Crystal  Symmetry  Case  Method  Remark  Result
W(110)-(2×1)-O (θ = 1/2, 3-fold hollow sites)  -  Mo atom (in C5MoO5; bonded to 5 C, and to O of the surface) of reacted Mo(CO)6 (split into C5MoO5 (on O) and CO (on W)), 0.88 nm⁻² coverage  PBEsol ΔSCF on r²SCAN+rVV10 geometries  its lab check passed, but had no case like this; its calibration, in a metal, may not carry over; other products may be lower; less sure for a transition metal in a compound  Mo 3d5/2 BE (vs. E_F, one-point calibration to experiment) 228.04 eV
the gas-phase protolysis TiBr4 + CH3SH → Ti(CH3S)Br3 + HBr  -  -  ωB97X-D3(BJ)  -  activation entropy at 298 K and 1 bar relative to the separated reactants on the singlet surface -149.8 J/(mol K); zero-point vibrational energy contribution to the enthalpy of activation from separated reactants along the singlet path -6.1 kJ/mol
rutile germania  P4_2/mnm  vacancy–Si defect pair (VGe–SiGe), charge -2, spin 1, about C1 symmetry, nucleus: O with 2 Ge at 1.77 to 1.78 Å, 2.91 Å from the atom with the most spin  PBEsol on HSE06 geometries  -  ¹⁷O isotropic hyperfine coupling constant -3.83 MHz; ¹⁷O anisotropic HFCC A_aniso (A∥ = A_iso + 2A_aniso) -5.32 MHz; N↑ − N↓ in the atom's Voronoi cell 0.072 electrons
splitting of the W–N bond of WO2(OH)-NHWO2OH (a molecular model of the oxidised surface of tungsten nitride) on reaction with H3PO4 in water  -  pathway with the entering group first bound to the metal, at 1 M etchant with 3 more explicit waters  r²SCAN-D4/SMD//B3LYP-D4  this method missed its lab check; the vibrations don't confirm a saddle; the metal has fewer neighbors than in many solids, so may react far more easily than its film; the metal may hold too few waters; ωB97M-V's barriers on metals are below measured ones; forms with a further bridge, which can be much lower, were left out  free energy of activation ΔG_act (25 °C, max. rise from reactants or any prior minimum) 27.8 kJ/mol; base-10 logarithm of the per-bond Eyring rate in s⁻¹ at 25 °C and an etchant concentration of 1 mol L⁻¹ 7.9
gaseous InCl2(NC4H8)  -  name: dichloro(pyrrolidino)indium  G0W0@ωB97X-D3(BJ)//ωB97X-D3(BJ)  -  BE of occupied level 1 (levels counted from the highest, degeneracies grouped) 8.8 eV
hexagonal La2O3(0001) hydroxylated to 10.0 OH groups/nm²  -  C atom (bonded to H, N and C; one of 2 alike) of intact adsorbed pyridine, 0.83 nm⁻² coverage  r²SCAN on r²SCAN+rVV10 geometries  one of several forms of this termination; the surface is metastable, as it has a lower form  ground-state Bader charge of C 0.52 e
aluminum nitride (AlN)  -  vacancy–Si defect pair (VN–SiAl), defect charge -1, Cs point symmetry  PBEsol at r²SCAN's lattice  -  mean Si–N distance (defect Si to 3 N neighbours) 1.854 Å
dissociation of aqueous [Au(HSO4)(H2O)] into H⁺ and [Au(SO4)(H2O)]⁻  -  ligand, in any protonation state: sulfate  r²SCAN-D4/SMD//B3LYP-D4 with no outer waters and a literature proton hydration energy  the same calculation in ωB97M-V/SMD missed its lab check; the method's mean absolute error on like measurements is 4.0 log units  pKa value at 25 °C -2.3